Computed values

the Cu3Ir(11-20) surface (R-3m) (d_slab = 5.2 Å) was studied in HSE06, where its calculated band gap equals 0.00 eV.
Within PBEsol, a (11-20) film of TiSe (about 8 Å thick, with Te for the outermost Se) is found to have a calculated band gap of 0.00 eV.
Within HSE06@PBE, a 2D form of GeSSeSn (P2_1/m) (1 layer thick) is found to have a calculated band gap of 1.39 eV.
the Cl2H2MnO(100) surface (Pnma) (d_slab = 8.9 Å) was studied in HSE12, where its calculated band gap equals 5.17 eV.
Within r²SCAN, the BaInRh2(10-10) surface (R-3m) (d_slab = 6.7 Å) is found to have a calculated band gap of 0.00 eV.
The (100) surface of VBiO3 (Pnma) (8.4 Å film) was studied in HSE12, where its calculated band gap equals 2.49 eV.
The (100) surface of In3N2P (Imm2) (5.6 Å film) was studied in PBEsol, where its calculated band gap equals 0.66 eV.
Within HSE06, Cu2HgSSnTe3 (Cm) is found to have a calculated band gap of 0.40 eV.
A 2D form of AlNi5Se2 (I4/mmm) (1 layer thick) was studied in LDA, where its calculated band gap equals 0.00 eV.
A 2D form of S3Se2TeZr3 (Cm) (number of layers: 2) was studied in HSE06+D3, where its calculated band gap equals 0.58 eV.
Ag2AlBO4 (I-4) was studied in HSE06, where its calculated band gap equals 2.47 eV.
A film with its surfaces parallel to the (110) planes of TeY5 (≈13 Å thick, Y → Sc substitution at the outermost Y sites) was studied in HSE06, where its calculated band gap equals 0.00 eV.